Calculated properties

DFT-r2SCAN predicts that I substituting for Se (next to 1 Pd and 3 Rh) in Rh5PdSe8 (space group F222) (1 in 16) has a substitution energy of 0.71 eV.

DFT-PBEsol gives a phosphorus-on-sulfur substitution in monoclinic Pb3SSeTe (space group C2/m) (substitution level 1/6) a substitution energy of 1.68 eV.